At the r2SCAN ΔSCF level, the point defect Be_Zr in baddeleyite (ZrO2) (charge -2, atom: Zr with 7 O at 2.03 to 2.32 Å and 1 Be at 2.63 Å, 2.6 Å from the defect) (remark: such values missed their lab check, which had only other elements) shows a binding-energy shift of the Zr 3d photoemission peak from its position in the defect-free material of -0.32 eV, a Zr 3d BE shift due to initial-state effects, relative to the perfect lattice of -0.31 eV and a final-state term of the Zr 3d CLS (referenced to the defect-free bulk) of -0.01 eV.